Computed values

Crystal; Symmetry; Case; Method; Calculated band gap [eV]
Ag3AuI4; P3m1, no. 156; (0001)-plane biaxial strain: -1%; PBE0@PBE; 2.5